DFT results

Formula & Space group & System & Functional & Remark & Result \\
\hline
Ca2Ag7 & Cmcm & r2SCAN structure, axes b < a < c & PBEsol + Boltzmann transport with a constant mean free path & not checked against measurements & orbital magnetoresistance with the field perpendicular to the current (three-axis average, field × mean free path = 100 T nm) 6.3 %; orbital magnetoresistance with the field perpendicular to the current (three-axis average, field × mean free path = 1000 T nm) 96 %; relative resistivity change from orbital motion in a longitudinal magnetic field, averaged over three axes at Bℓ = 100 T nm 3.0 %; relative resistivity change from orbital motion in a longitudinal magnetic field, averaged over three axes at Bℓ = 1000 T nm 38 % \\
reactant complex (RC) for the ligand-exchange reaction PtF₆ + Al(CH₃)₃ → Pt(CH₃)F₅ + Al(CH₃)₂F in the gas phase & - & triplet electronic state & PBE0-D3(BJ)//ωB97X-D3(BJ) & not checked against measurements; strong spin-orbit coupling is left out & H(298 K) − ΣH(free reactants, 298 K) -412.5 kJ/mol \\